| formula | symmetry | theory | remark | mixing energy relative to ZrTiO₄ and HfTiO₄ in the Pnc2 structure [meV/atom] |
|---|---|---|---|---|
| HfZrTi2O8 | P2 | DFT (r2SCAN) | doubtful: it includes the strain energy of another functional's geometry | 0.558 |